Computed values

r2SCAN+rVV10 gives C6H16GeI2P2 in P-1, no. 2 a calculated Eg of 3.0 eV.
r2SCAN+rVV10 gives ordered BaTe0.25Se0.75 in I4/mmm, no. 139 a calculated Eg of 2.1 eV.
hybrid DFT (HSE06) predicts that Sc3TaNb2C6 (scandium tantalum niobium carbide) in C2/m, no. 12 has a calculated Eg of 0.0 eV.
hybrid DFT (HSE06) predicts that C5H5CoN5O3 in P-1 has a calculated Eg of 2.7 eV.
r2SCAN+rVV10 gives C7H6O4 in P-1 a calculated Eg of 2.6 eV.
hybrid DFT (HSE06) gives GdBiCu2O2Se2 in P4mm, no. 99 a calculated Eg of 1.4 eV.
hybrid DFT (HSE06) gives LiTl3Mn2Cl9 (lithium thallium manganese chloride) in P-3m1, no. 164 a calculated Eg of 0.0 eV.
hybrid DFT (HSE06) gives Sc2CrZrS6 in R3 a calculated Eg of 0.5 eV.
hybrid DFT (HSE06) predicts that CsLi2HoI6 (cesium lithium holmium iodide) in R-3, no. 148 (remark: 4f levels left out) has a calculated Eg of 4.4 eV.
GW (G0W0 from r2SCAN) predicts that Bi2SnSe4 (bismuth tin selenide) in R-3m, no. 166 has a calculated Eg of 0.8 eV.
hybrid DFT (HSE06) predicts that In8Te12S3 in C2/c, no. 15 has a calculated Eg of 1.6 eV.
hybrid DFT (HSE06) predicts that C13H14BN3O in P1 has a calculated Eg of 5.7 eV.
DFT (r2SCAN) predicts that BaAl11 in I41/amd has a calculated Eg of 0.0 eV.
hybrid DFT (HSE06) gives C21H15NO3 in P-1, no. 2 a calculated Eg of 2.8 eV.
hybrid DFT (HSE06) predicts that LiYCoF6 (lithium yttrium cobalt fluoride) in P4_2nm, no. 102 has a calculated Eg of 5.2 eV.
hybrid DFT (HSE06) gives Na2MnH9 (sodium manganese hydride) in P-62m, no. 189 a calculated Eg of 5.2 eV.